Crystal  Symmetry  Case  Functional  Calculated minimum vertical band gap [eV]
monoclinic MoSSe3W  P21/m, #11  ultrathin sheet, 2 layers  HSE06+D3  2.115
CoCuH6K2  -  (11-20)-oriented film, about 11 Å thick (on the ordered crystal's own axes)  MS1  1.317
(001) monoclinic N3Sr2V surface  C2/c, #15  6.1 Å film  HSE06  2.726
tetragonal HgNa2Se2  I4/mmm, #139  -  r2SCAN  1.759
In2GaAl2As5  Imm2  (010) surface, 8.3 Å film  r2SCAN  1.521
BiTeS  C2/m  (010) surface, 4.3 Å film  HSE06  0.851
trigonal F6Tl2Zr  P-3m1, #164  -  AM05  5.212
KTlCl2  Fm-3m  (110) surface, 5.3 Å film  PBEsol  4.028
(110) tetragonal sodium metagallate surface  I-42d, #122  3.7 Å film  LDA  3.411
KPZn  -  (11-20)-oriented film, about 8 Å thick  HSE06  2.175
(11-20) rhombohedral Hg3MgTe4 surface  R3m, #160  9.2 Å film  r2SCAN  1.290
(010) orthorhombic AlN4Sc3 surface  Pmmn, #59  11.1 Å film  HSE03  1.293